Calculated properties

HSE06 on r2SCAN+rVV10 geometries predicts that Ge:Hf0.5Zr0.5O2 in the antipolar Pbca phase, 6.25 cation% Ge (-3% biaxial strain relative to the polar phase's (001) plane, lowest-energy orientation for this phase, one Hf15Zr15Ge2O64 SQS cell) (remark: not checked against measurements) has a highest occupied energy level vs. that of the ferroelectric Pca2_1 film, aligned on the anions of 0.08 eV and a ΔE_C relative to the polar Pca21 film (aligned at the anions) of -0.21 eV.

HSE06 on r2SCAN+rVV10 geometries gives Al-substituted polar orthorhombic HfO2 with Al on 6.25% of cation sites and 1.56% of the O sites vacant to compensate it (-3% biaxial strain relative to the polar phase's (001) plane, lowest-energy orientation for this phase, one Hf30Al2O63 SQS cell) (remark: not checked against measurements) a highest occupied energy level vs. that of the ferroelectric Pca2_1 film, aligned on the anions of -0.19 eV and a ΔE_C relative to the polar Pca21 film (aligned at the anions) of -0.37 eV.

HSE06 on r2SCAN+rVV10 geometries gives polar orthorhombic (Pca21) HfO2 with Ti on 6.25% of the cation sites (clamped to the polar phase's (001) plane at -3% biaxial strain, in its own lowest orientation, one quasi-random Hf30Ti2O64 cell) (remark: not checked against measurements) a highest occupied energy level vs. that of the ferroelectric Pca2_1 film, aligned on the anions of -0.10 eV and a ΔE_C relative to the polar Pca21 film (aligned at the anions) of -0.11 eV.

HSE06 on r2SCAN+rVV10 geometries predicts that P21/c ZrO2 with 6.25% of the cations replaced by Ce (-2% biaxial strain relative to the polar phase's (001) plane, lowest-energy orientation for this phase, one Zr30Ce2O64 SQS cell) (remark: not checked against measurements) has a highest occupied energy level vs. that of the ferroelectric Pca2_1 film, aligned on the anions of -0.14 eV and a ΔE_C relative to the polar Pca21 film (aligned at the anions) of 0.09 eV.

HSE06 on r2SCAN+rVV10 geometries gives Ba-substituted polar orthorhombic ZrO2 with Ba on 3.12% of cation sites and 1.56% of the O sites vacant to compensate it (-3% biaxial strain relative to the polar phase's (001) plane, lowest-energy orientation for this phase, one Zr31BaO63 SQS cell) (remark: not checked against measurements) a highest occupied energy level vs. that of the ferroelectric Pca2_1 film, aligned on the anions of -0.13 eV and a ΔE_C relative to the polar Pca21 film (aligned at the anions) of -0.12 eV.

HSE06 on r2SCAN+rVV10 geometries gives tetragonal (P42/nmc) Hf0.5Zr0.5O2 with Gd on 6.25% of the cation sites and compensating vacancies on 1.56% of the O sites (clamped to the polar phase's (001) plane at -1% biaxial strain, in its own lowest orientation, one quasi-random Hf15Zr15Gd2O63 cell) (remark: not checked against measurements; the tetragonal cell is distorted, and is tetragonal only on average; 4f levels left out) a highest occupied energy level vs. that of the ferroelectric Pca2_1 film, aligned on the anions of -0.08 eV and a ΔE_C relative to the polar Pca21 film (aligned at the anions) of 0.75 eV.

HSE06 on r2SCAN+rVV10 geometries predicts that tetragonal (P42/nmc) ZrO2 with Ti on 6.25% of the cation sites (clamped to the polar phase's (001) plane at 0% biaxial strain, in its own lowest orientation, one quasi-random Zr30Ti2O64 cell) (remark: not checked against measurements) has a highest occupied energy level vs. that of the ferroelectric Pca2_1 film, aligned on the anions of -0.16 eV and a ΔE_C relative to the polar Pca21 film (aligned at the anions) of 0.33 eV.

HSE06 on r2SCAN+rVV10 geometries predicts that monoclinic (P21/c) Hf0.5Zr0.5O2 with La on 6.25% of the cation sites and compensating vacancies on 1.56% of the O sites (clamped to the polar phase's (111) plane at +1% biaxial strain, in its own lowest orientation, one quasi-random Hf15Zr15La2O63 cell) (remark: not checked against measurements) has a highest occupied energy level vs. that of the ferroelectric Pca2_1 film, aligned on the anions of -0.06 eV and a ΔE_C relative to the polar Pca21 film (aligned at the anions) of -0.03 eV.

HSE06 on r2SCAN+rVV10 geometries predicts that Ca-doped, O-deficient tetragonal ZrO2 (P42/nmc) with Ca on 3.12% of cation sites and compensating vacancies on 1.56% of O sites (-2% biaxial strain relative to the polar phase's (111) plane, lowest-energy orientation for this phase, one Zr31CaO63 SQS cell) (remark: not checked against measurements) has a highest occupied energy level vs. that of the ferroelectric Pca2_1 film, aligned on the anions of -0.10 eV and a ΔE_C relative to the polar Pca21 film (aligned at the anions) of 0.44 eV.

HSE06 on r2SCAN+rVV10 geometries gives orthorhombic Pbcn HfO2 (ε_xx = ε_yy = +2% referred to the polar phase's (001) plane, this phase's own lowest-energy orientation) (remark: not checked against measurements) a highest occupied energy level vs. that of the ferroelectric Pca2_1 film, aligned on the anions of -0.13 eV and a ΔE_C relative to the polar Pca21 film (aligned at the anions) of -0.16 eV.

HSE06 on r2SCAN+rVV10 geometries gives Mg-doped, O-deficient tetragonal ZrO2 (P42/nmc) with Mg on 3.12% of cation sites and compensating vacancies on 1.56% of O sites (-2% biaxial strain relative to the polar phase's (111) plane, lowest-energy orientation for this phase, one Zr31MgO63 SQS cell) (remark: not checked against measurements) a highest occupied energy level vs. that of the ferroelectric Pca2_1 film, aligned on the anions of -0.10 eV and a ΔE_C relative to the polar Pca21 film (aligned at the anions) of 0.38 eV.

HSE06 on r2SCAN+rVV10 geometries gives Ce-alloyed polar Pca2₁ HfO2 with Ce on 6.25% of cation sites (+3% biaxial strain relative to the polar phase's (111) plane, lowest-energy orientation for this phase, one Hf30Ce2O64 SQS cell) (remark: not checked against measurements) a highest occupied energy level vs. that of the ferroelectric Pca2_1 film, aligned on the anions of 0.00 eV and a ΔE_C relative to the polar Pca21 film (aligned at the anions) of 0.00 eV.

HSE06 on r2SCAN+rVV10 geometries gives P21/c Hf0.5Zr0.5O2 with 6.25% of the cations replaced by Ce (-2% biaxial strain relative to the polar phase's (001) plane, lowest-energy orientation for this phase, one Hf15Zr15Ce2O64 SQS cell) (remark: not checked against measurements) a highest occupied energy level vs. that of the ferroelectric Pca2_1 film, aligned on the anions of -0.11 eV and a ΔE_C relative to the polar Pca21 film (aligned at the anions) of 0.08 eV.

HSE06 on r2SCAN+rVV10 geometries predicts that Si:Hf0.5Zr0.5O2 in the antipolar Pbca phase, 6.25 cation% Si (-3% biaxial strain relative to the polar phase's (001) plane, lowest-energy orientation for this phase, one Hf15Zr15Si2O64 SQS cell) (remark: not checked against measurements) has a highest occupied energy level vs. that of the ferroelectric Pca2_1 film, aligned on the anions of 0.04 eV and a ΔE_C relative to the polar Pca21 film (aligned at the anions) of -0.28 eV.

HSE06 on r2SCAN+rVV10 geometries gives Ca-doped m-HfO2 (P21/c), 3.12 cat% Ca, with 1.56% compensating O vacancies (+3% biaxial strain relative to the polar phase's (111) plane, lowest-energy orientation for this phase, one Hf31CaO63 SQS cell) (remark: not checked against measurements) a highest occupied energy level vs. that of the ferroelectric Pca2_1 film, aligned on the anions of -0.11 eV and a ΔE_C relative to the polar Pca21 film (aligned at the anions) of -0.12 eV.

HSE06 on r2SCAN+rVV10 geometries gives P21/c ZrO2 with 6.25% of the cations replaced by Ge (-2% biaxial strain relative to the polar phase's (111) plane, lowest-energy orientation for this phase, one Zr30Ge2O64 SQS cell) (remark: not checked against measurements; the monoclinic phase is strongly distorted) a highest occupied energy level vs. that of the ferroelectric Pca2_1 film, aligned on the anions of -0.14 eV and a ΔE_C relative to the polar Pca21 film (aligned at the anions) of 0.03 eV.